We ran PBEsol+DMFT on Hf2V3Pt (space group R-3m) (-1.5% uniaxial strain along [0001]) and found that its maximum long-time d-shell magnetic moment in the paramagnetic phase is 0.255 μB, its largest unscreened (instantaneous) d-shell local moment is 1.915 μB and its mass enhancement factor is 1.263.
We ran PBEsol+DMFT on gamma-TiCu (-1.5% biaxial strain in the (110) plane) and found that its maximum long-time d-shell magnetic moment in the paramagnetic phase is 0.108 μB, its largest unscreened (instantaneous) d-shell local moment is 1.665 μB and its mass enhancement factor is 1.134.
We ran PBEsol+DMFT on monoclinic sodium titanium chromium selenide (Na2TiCrSe4) (space group No. 10) and found that its maximum long-time d-shell magnetic moment in the paramagnetic phase is 3.491 μB and its largest unscreened (instantaneous) d-shell local moment is 3.673 μB.
When orthorhombic Hf2Nb2C3N (space group No. 47) is calculated with PBEsol+DMFT, the maximum long-time d-shell magnetic moment in the paramagnetic phase is 0.036 μB, the largest unscreened (instantaneous) d-shell local moment is 1.642 μB and the mass enhancement factor is 1.043.
When MoPt2Se4Te2 (space group P-3m1) is calculated with PBEsol+DMFT, the maximum long-time d-shell magnetic moment in the paramagnetic phase is 2.327 μB and the largest unscreened (instantaneous) d-shell local moment is 2.739 μB.
When Mo (-0.8% biaxial strain in the (110) plane) is calculated with PBEsol+DMFT, the maximum long-time d-shell magnetic moment in the paramagnetic phase is 0.056 μB, the largest unscreened (instantaneous) d-shell local moment is 1.745 μB and the mass enhancement factor is 1.101.
When NbV2Au9 (space group P-3m1) is calculated with PBEsol+DMFT, the maximum long-time d-shell magnetic moment in the paramagnetic phase is 3.340 μB and the largest unscreened (instantaneous) d-shell local moment is 3.497 μB.
We ran PBEsol+DMFT on LaRh2SiAs (space group I4mm) and found that its maximum long-time d-shell magnetic moment in the paramagnetic phase is 0.088 μB, its largest unscreened (instantaneous) d-shell local moment is 1.190 μB and its mass enhancement factor is 1.102.
When tetragonal strontium ruthenium phosphide (SrRuP) (space group No. 129) is calculated with PBEsol+DMFT, the maximum long-time d-shell magnetic moment in the paramagnetic phase is 0.060 μB, the largest unscreened (instantaneous) d-shell local moment is 1.420 μB and the mass enhancement factor is 1.055.
When TiSnS2Te2 (space group C2) is calculated with PBEsol+DMFT, the maximum long-time d-shell magnetic moment in the paramagnetic phase is 0.000 μB and the largest unscreened (instantaneous) d-shell local moment is 1.492 μB.
We ran PBEsol+DMFT on orthorhombic NbW intermetallic (space group No. 65) and found that its maximum long-time d-shell magnetic moment in the paramagnetic phase is 0.056 μB, its largest unscreened (instantaneous) d-shell local moment is 1.710 μB and its mass enhancement factor is 1.044.
We ran PBEsol+DMFT on Ti6O (space group P-31m) (+2% uniaxial strain along [11-20]) and found that its maximum long-time d-shell magnetic moment in the paramagnetic phase is 0.122 μB, its largest unscreened (instantaneous) d-shell local moment is 1.653 μB and its mass enhancement factor is 1.251.
When trigonal tin niobium gallium nitride (Sn3NbGa2N2) (space group No. 156) is calculated with PBEsol+DMFT, the maximum long-time d-shell magnetic moment in the paramagnetic phase is 0.059 μB, the largest unscreened (instantaneous) d-shell local moment is 1.627 μB and the mass enhancement factor is 1.036.
We ran PBEsol+DMFT on TaV2 Laves phase (space group No. 227) and found that its maximum long-time d-shell magnetic moment in the paramagnetic phase is 0.226 μB, its largest unscreened (instantaneous) d-shell local moment is 1.870 μB and its mass enhancement factor is 1.168.
We ran PBEsol+DMFT on rhombohedral rubidium iron ruthenium oxide (Rb2FeRuO6) (space group No. 160) and found that its maximum long-time d-shell magnetic moment in the paramagnetic phase is 1.678 μB and its largest unscreened (instantaneous) d-shell local moment is 2.281 μB.
We ran PBEsol+DMFT on TiRuAl2 (space group I-4m2) and found that its maximum long-time d-shell magnetic moment in the paramagnetic phase is 0.051 μB and its largest unscreened (instantaneous) d-shell local moment is 1.615 μB.